Q: What does harmonic transition-state theory on rev-vdW-DF2 give for adsorbed (CH₃)₃CNH₂ → adsorbed CH₃C(CH₂)(CH₃)NH₂ + adsorbed H on Ir(111) bearing 2.5 Me-amd ligands per nm² (1.61 nm² cell, Me-amd: N,N'-dimethylacetamidinate) (remark: this method missed its lab check on clean surfaces' barriers; any barrier to entering the layer is left out; may be too fast, as any rise to the separated fragments isn't counted)?
A: The log10 of the reaction probability per collision from the gas (300 °C, if the layer doesn't block it) is -3.5.